Calculated properties

The reaction Te(C2H5)2(g) → TeC2H5* + C2H5* (dissociative adsorption) at the two atoms of one dimer (bare As and bare As) on bare c(4×4)β-reconstructed GaAs(001) surface (at the center dimer of a dimer block, 1.28 nm² supercell) was studied in r2SCAN+rVV10, where its length of the new Te-As bond in the product equals 2.66 Å and its length of the new C-As bond in the product equals 1.98 Å.
wurtzite ZnO with Na on 16.7% of the cation sites and Y on 16.7% of the cation sites (stress-free, one quasi-random Zn32Na8Y8O48 cell, uniform polarization reversal through the layered hexagonal structure) was studied in r2SCAN+rVV10 (remark: not checked against measurements), where its switching barrier equals 36.3 meV per formula unit, its energy of the reversed state relative to the start, with the dopants left in place equals -7.1 meV per formula unit and its spontaneous polarization (half the charge switched along c) equals 64.1 μC/cm².
WS2 [P63/mmc] (2H polytype, [2-1-10] uniaxial tension, all other stress components zero) was studied in r2SCAN+rVV10, where its transverse strain (perpendicular to the load and to [0001], at 15% tensile strain) equals -4.6 %.
the reaction MoCp(CO)2(NO)* + O* → Mo(cyclo[CCHCHCHCH])(CO)2(NO)* + OH* on Mo(110) precovered with 11.4 O per nm² (1.75 nm² cell) was studied in harmonic transition-state theory on RPBE//rev-vdW-DF2 (remark: the layer rearranges into a higher form than its reference, and a lower one may exist; the layer rearranges into a lower form than its reference; the layer has a lower arrangement that the search missed; may be too fast, as any rise to the separated fragments isn't counted), where its log10 of the forward rate constant in s⁻¹ (200 °C, per site at unit coverages) equals -9.4, its log10 of the forward rate constant in s⁻¹ (300 °C, per site at unit coverages) equals -5.5 and its log10 of the forward rate constant in s⁻¹ (400 °C, per site at unit coverages) equals -2.7.
Within DD-r2SCAN, the N_O-S_O associate in β-Ga2O3 [C2/m] (ground-state configuration in each charge state) (remark: not checked against measurements) is found to have a lowest principal value of the elastic dipole (positive if it expands the crystal) (charge +1, Fermi level at the valence band top) of 6.2 eV, a middle principal value of the elastic dipole (positive if it expands the crystal) (charge +1, Fermi level at the valence band top) of 18.4 eV and a highest principal value of the elastic dipole (positive if it expands the crystal) (charge +1, Fermi level at the valence band top) of 18.9 eV.
An O atom (bonded to 1 In, 1 Ga and 1 Zn at 1.83 to 2.09 Å) in amorphous multicomponent oxide with In, Ga and Zn cations in a mole ratio of 2:3:1 (melt-quench model no. 6, without defects) was studied in LAK on r2SCAN geometries (remark: such values missed their lab check; a learned potential made the glass), where its quadrupole coupling C_Q of ¹⁷O equals 4.14 MHz.
Within RPBE//r2SCAN+rVV10, the removal of one surface atom as H2O(g) on rearranged OH-terminated amorphous SiO2 after adsorption of 2.8 HF/nm² (cell area 1.45 nm²) (remark: not checked against measurements; a rebuilt layer, which a real surface needn't reach; an upper bound; one patch of a glass that a learned potential made) is found to have a removal energy (at the easiest site found, with any ligands taken from the surface) of 0.34 eV.
water attack on the SiN_x model cluster SiF3-N(SiH3)2 in the aqueous phase with rupture of the Si–N bond (in water alone, 1 additional explicit solvent water, associative mechanism) was studied in DLPNO-CCSD(T)/CBS//B3LYP-D4 plus ωB97M-V/SMD solvation (remark: this method missed its lab check), where its Gibbs energy of the reactant complex relative to the separated reactants (25 °C) equals 28.0 kJ/mol, its Gibbs energy of the first intermediate relative to the separated reactants (adduct, 25 °C) equals 30.6 kJ/mol, its Gibbs energy of the second transition state relative to the separated reactants (2 H transfers, 25 °C) equals 77.2 kJ/mol, its Gibbs energy of the second intermediate relative to the separated reactants (adduct, 25 °C) equals 10.4 kJ/mol, its Gibbs energy of the third transition state relative to the separated reactants (Si-N breaks, 25 °C) equals 17.4 kJ/mol and its Gibbs energy of the product complex relative to the separated reactants (25 °C) equals -3.6 kJ/mol.
gaseous MnCp(CO)(CNMe) (name: carbonyl(cyclopentadienyl)(methyl isocyanide)manganese) was studied in ωB97M-V//ωB97X-D3(BJ) (remark: not checked against measurements; a ground state's spin is unsure; spin-contaminated), where its vertical electron affinity equals 0.05 eV and its adiabatic electron affinity equals 0.83 eV.
Within rev-vdW-DF2, the reaction of W(CH3)6 gas with 6 O2 gas to form solid tungsten, 6 CO2(g) and 9 H2(g) (remark: this method missed its lab check, putting depositions too far uphill) is found to have an electronic reaction energy of -24.44 eV, a reaction free energy with each gas at 1 bar (200 °C) of -29.94 eV, a reaction free energy with each gas at 1 bar (300 °C) of -30.81 eV and a reaction free energy with each gas at 1 bar (400 °C) of -31.70 eV.
K diffusion by exchange with a vacancy in Nb2N [P-31m] (substitutional on the Nb site, paired with V_Nb) was studied in optB86b-vdW on r2SCAN geometries (remark: not checked against measurements), where its solute-vacancy binding energy (positive if they attract) equals 1.58 eV.
Within HSE06, P on Si's site with added H near the interface of HfO2 on Si(001) (8.5 Å into the Si from interface 1, the upper (001) face of Si against HfO2) (remark: one site in one model; not checked against measurements) is found to have a binding energy (positive if bound) relative to a free H atom (charge +1 before and after) of 0.66 eV.
the reaction Si(OSiH3)3-OH + HO2⁻ (aq, Si-O cleavage, anion O-O bond kept, SiO2 cluster model) (3 extra explicit H2O, [etchant] = 1 M, associative pathway) was studied in ωB97M-V/SMD//B3LYP-D4 (remark: this method missed its lab check), where its Gibbs energy of the product complex relative to the separated reactants (25 °C) equals 15.8 kJ/mol.
Within r2SCAN with semicore states, a Ga atom (bonded to 5 O at 1.86 to 2.11 Å) in amorphous In-Ga-Zn oxide (In:Ga:Zn = 1:2:1) (defect-free, quenched sample 7) (remark: such values missed their lab check; a learned potential made the glass) is found to have a quadrupole coupling C_Q of ⁷¹Ga of -22.9 MHz.
the reaction Al(C2H5)F2* → Al(C2H5)F* + F* on Al/Ru-terminated RuAl(110) was studied in optB88-vdW//rev-vdW-DF2 (remark: the same calculation in rev-vdW-DF2 missed its lab check; the top lies below the separated reactants or products), where its activation barrier from the adsorbed reactant equals 0.51 eV and its energy of the transition state relative to the gas-phase reactant equals -1.28 eV.
Within rev-vdW-DF2, one I atom filling a monovacancy 2.3 Å beneath the Ru(10-11) surface (remark: this method missed its lab check on pure metals) is found to have a substitution energy (I taken from gaseous HI minus ½ H2, Ru returned to solid Ru) of 3.75 eV and a segregation energy (from the like site 4.4 Å deep, negative if this site is favored) of 0.26 eV.
aqueous H2O2 oxidation, with HCl participating, of the Ge–Si bond in a cluster mimicking SiGe (GeH2(OH)-SiH3) (stepwise oxidation mechanism, with 3 additional explicit waters, etchant as a preformed complex at 1 M) was studied in ωB97M-V/SMD//B3LYP-D4 (remark: this method missed its lab check; in ωB97M-V/SMD it lies below a neighboring minimum, so is no barrier from that side), where its Gibbs energy of the first transition state relative to the separated reactants (Si-O forms and H transfer, 25 °C) equals 58.0 kJ/mol.
Within RPBE, an O monovacancy close to the am-SiO2/beta-Ga2O3(-201) heterointerface (5.1 Å into the amorphous SiO2 from interface 1, total charge 0, reaction: Si-Si + H2 → Si-H + H-Si) (remark: one path at one site in one model; not checked against measurements) is found to have a reverse barrier of 2.36 eV.
one additional Rh atom in a low-density amorphous SiO2 network (q = +1, average of the lowest-energy sites of the cells) was studied in r2SCAN (remark: this method missed its lab check; the glass is a bond-switching model), where its distance from Rh to its nearest atom equals 2.33 Å.
Within LAK on r2SCAN geometries, an O atom (bonded to 2 In, 1 Ga and 1 Zn; 3.46 Å from the defect) at interstitial H (charge -1; as a hydroxyl; nearest metals In at 2.4 Å, In at 2.6 Å, Zn at 2.6 Å, Zn at 2.8 Å and Ga at 2.9 Å) in amorphous phase of InGaZnO4 (270 K/ps quench) (remark: such values missed their lab check; a learned potential made the glass; it may ionize in a larger cell; metals trap two of the electrons, and in HSE06 such forms are almost never as stable as charge +1; includes a lasting rearrangement of the glass; the sign means little, as η is near 1) is found to have a quadrupole coupling C_Q of ¹⁷O of -2.85 MHz.
The point defect Fe_i in TiAlN2 [I41/amd] (alloy with ordered site occupancies) was studied in r2SCAN (remark: not checked against measurements), where its solution energy (against bulk Fe) equals 7.40 eV.
a Si dangling bond (backed by three Si) with N in place of the Si near the interface of SiO2 on Si(001) (0.8 Å into the Si from interface 2) was studied in HISS (remark: one site in one model; shallow levels aren't counted), where its stable charge with the Fermi level at the VBM of Si equals 0.00 e and its stable charge with the Fermi level at the CBM of Si equals -1 e.
Pb grain-boundary diffusion in fcc Rh along the Σ5 (310)[001] symmetric tilt boundary was studied in r2SCAN (remark: this method missed its lab check), where its activation energy including any defect formation (along [001]) equals 2.15 eV and its activation energy including any defect formation (along [1-30]) equals 2.35 eV.
Within ωB97M-V/SMD//B3LYP-D4, the oxidative attack of H2O2 on the Si–Si bond of Si(SiH3)(OH)2–SiH3 (a cluster representing silicon) in water (oxidation in a single concerted step, etchant 1 M, no additional explicit water) (remark: this method missed its lab check; probably too high, as this functional overestimates saddles with a long O-O bond) is found to have a gas-phase electronic part of the Gibbs energy barrier at 25 °C of 90.6 kJ/mol, a continuum solvation part of the Gibbs energy barrier at 25 °C of 1.2 kJ/mol, a zero-point part of the Gibbs energy barrier at 25 °C of 1.5 kJ/mol, a thermal enthalpy part of the Gibbs energy barrier at 25 °C of -0.2 kJ/mol and an entropic (-TΔS) part of the Gibbs energy barrier at 25 °C of 41.9 kJ/mol.
A C atom (bonded to H, N and C; one of 2 alike) of intact adsorbed pyridine on hydroxylated α-Al2O3(1-102), with 4.1 terminal OH and 4.1 bridging OH per nm² (coverage 0.82 per nm²) was studied in PBEsol ΔSCF on r2SCAN+rVV10 geometries, where its core-level C 1s binding energy (from the vacuum level of the adsorbate-free surface, calibrated to one measured line) equals 290.67 eV.
Within r2SCAN, an O atom (neighbours Ga at 1.82 Å (which has 3 O), Zn at 1.93 Å (5 O), Zn at 1.94 Å (4 O); 2.26 Å from the defect) at an O vacancy holding one H (charge 0; as H on metal; the missing O was bonded to 2 Ga and 2 Zn; nearest metals Ga at 1.8 Å, Zn at 1.8 Å, Zn at 2.5 Å, Ga at 2.6 Å and Zn at 3.3 Å) in amorphous In-Ga-Zn oxide (In:Ga:Zn = 1:1:4) (remark: not checked against measurements; a learned potential made the glass; it may ionize in a larger cell; this form is never the stable one in HSE06) is found to have an isotropic ¹⁷O hyperfine coupling of -33.0 MHz, a principal ¹⁷O hyperfine value (smallest in size) of -16.3 MHz, a principal ¹⁷O hyperfine value (middle in size) of -16.5 MHz and a principal ¹⁷O hyperfine value (largest in size) of -66.2 MHz.
Within HISS, S on O's site near the interface of amorphous Al2O3 on monolayer MoS2 (1.4 Å into the amorphous Al2O3 from interface 1, at a site bonded to 3 Al, Fermi level at the VBM of monolayer MoS2, against orthorhombic S8 and O2 molecules) (remark: one site in one model; not converged with the cell's size; not checked against measurements) is found to have a formation energy (charge 0) of 3.41 eV.
gaseous NbFCl3 (name: trichlorofluoroniobium) was studied in G0W0@ωB97X-D3(BJ)//ωB97X-D3(BJ) (remark: not checked against measurements), where its binding energy of occupied level 1 (counted from the highest, with levels of like energy grouped) equals 8.3 eV, its binding energy of occupied level 2 (counted from the highest, with levels of like energy grouped) equals 12.0 eV, its binding energy of occupied level 3 (counted from the highest, with levels of like energy grouped) equals 12.4 eV, its binding energy of occupied level 4 (counted from the highest, with levels of like energy grouped) equals 12.9 eV, its binding energy of occupied level 5 (counted from the highest, with levels of like energy grouped) equals 13.2 eV and its binding energy of occupied level 6 (counted from the highest, with levels of like energy grouped) equals 13.3 eV.
Within r2SCAN+rVV10//rev-vdW-DF2, the AlI2* → AlI* + I* step on the (001) face of Al/Cu-terminated η2-CuAl, indexed with b < c < a (remark: the same calculation in rev-vdW-DF2 missed its lab check) is found to have an activation barrier from the adsorbed reactant of 0.36 eV.
V_O–2H complex near the interface of a-HfO2 on a-SiO2 (1.2 angstroms inside the HfO2 (amorphous) from interface 1) was studied in TASK (remark: one site in one model; a metastable level in HSE06; a nearby site is lower; a lower state of another sort isn't counted; the same calculation in HSE06 missed its lab check), where its transition level above valence band of amorphous HfO2 (+2/+1) equals 3.81 eV and its transition level above valence band of amorphous HfO2 (+1/0) equals 1.80 eV.
The Ga_Zr-N_O associate in monoclinic ZrO2 [P21/c] (charge -1, spin 1/2, on the O site with 3 Zr at a mean 2.09 Å, about C1 symmetry, nucleus: O with 3 Zr at 2.04 to 2.17 Å, 2.96 Å from the atom with the most spin) was studied in HSE06 (remark: this charge is never the stable one), where its net p spin on the atom (in its PAW sphere) equals 0.017 electrons.
Within PBEsol, a perovskite SrTiO3/CaTiO3 (110) superlattice (1 and 3 cation planes in turn, stress-free, space group Pcc2, pseudocubic axes a ≤ b) (remark: the same calculation in PBEsol on the r2SCAN+rVV10 structure missed its lab check) is found to have an optical permittivity along a of 6.05, an optical permittivity along b of 6.05 and an optical permittivity along c of 5.64.